crystal  symmetry  case  functional  root-mean-square displacement of Y along one axis at 298 K by r2SCAN [Å]
Y5GaS4  I4/m  element: Y  r2SCAN, harmonic  0.079